DFT results

formula & symmetry & system & functional & remark & ionization potential [eV] \\
\hline
Cs2PoAt6 & Fm-3m & (111) surface, 6.9 Å film & DFT-PBEsol & - & 5.4 \\
(11$\bar{2}$0) YTlSSe surface & P6$_3$mc, hexagonal & t$_{film}$ = 10.1 Å & DFT-PBEsol & - & 4.2 \\
(100) ordered InP$_{0.8}$As$_{0.2}$ surface & I$\bar{4}$, tetragonal & t$_{film}$ = 14.0 Å & DFT-r2SCAN & - & 4.7 \\
TiSnPtS6 & R3 & sheet, 1 layer & r2SCAN+D3(BJ) & doubtful & 6.8 \\
(11$\bar{2}$0) ordered Ga$_{0.8}$Al$_{0.2}$P surface & R3m, rhombohedral & t$_{film}$ = 7.7 Å & HSEsol & - & 5.9 \\
padmaite (PdBiSe) & - & (001) facet, t$_{film}$ = 6.4 Å & DFT-PBEsol & - & 4.7 \\
Nb$_2$Mo$_2$S$_3$Se$_5$ & Cm, monoclinic & two-dimensional crystal, 2-layer slab & HISS & doubtful & 6.3 \\
thallium selenide Tl$_2$Se$_5$ & C2/m, monoclinic & (110) facet, t$_{film}$ = 12.3 Å & BEEF-vdW & - & 4.4 \\
ruthenium zinc oxide RuZnO$_4$ & P2/c, monoclinic & (001) facet, t$_{film}$ = 7.5 Å & DFT-r2SCAN & - & 6.4 \\
(010) KCaBrI$_2$ surface & P2$_1$/m, monoclinic & t$_{film}$ = 9.2 Å & r2SCAN+D3(BJ) & - & 6.4 \\
CsBr2 & I4/mmm & (110) surface, 3.4 Å film & DFT-PBEsol & - & 5.5 \\
(010) Mg$_2$Cd$_3$STe$_4$ surface & Cm, monoclinic & t$_{film}$ = 4.5 Å & WC & - & 5.8 \\
(100) CaPSe$_3$ surface & P2$_1$/c, monoclinic & t$_{film}$ = 11.3 Å & DFT-PBEsol & - & 5.5 \\
Sr2SiO4 & Fddd & (001) surface, 6.4 Å film & PBEsol+D3(BJ) & - & 5.5 \\
indium(II) sulfide & R$\bar{3}$m, rhombohedral & two-dimensional crystal, 3-layer slab & rVV10 & - & 6.1 \\
(11$\bar{2}$0) SrPtPoO$_6$ surface & P312, trigonal & t$_{film}$ = 10.8 Å & r2SCAN+D3(BJ) & - & 6.0 \\
HfS2 & R-3m & sheet, 1 layer & mTASK & - & 6.8 \\
(010) In$_4$AlPSb$_4$ surface & Imm2, orthorhombic & t$_{film}$ = 11.2 Å & DFT-HSE06 & - & 4.8 \\
CoCl3 & R-3 & sheet, 1 layer & rev-vdW-DF2 & - & 6.7 \\
(010) Rb$_2$ZrCl$_4$Br$_2$ surface & C2/m, monoclinic & t$_{film}$ = 7.2 Å & DFT (LDA) & - & 7.2 \\
(100) GaAl$_2$P$_2$Sb surface & I$\bar{4}$m2, tetragonal & t$_{film}$ = 4.0 Å & DFT-HSE06 & - & 5.3 \\
(11$\bar{2}$0) KNCO surface & R3m, rhombohedral & t$_{film}$ = 6.2 Å & DFT-r2SCAN & - & 5.6 \\
(11$\bar{2}$0) ordered Cd$_{0.5}$Zn$_{0.5}$Se surface & R3m, rhombohedral & t$_{film}$ = 8.3 Å & DFT-r2SCAN & - & 6.0 \\
(100) LaSeO$_3$F surface & P$\bar{1}$, triclinic & t$_{film}$ = 9.2 Å & TM & - & 7.0 \\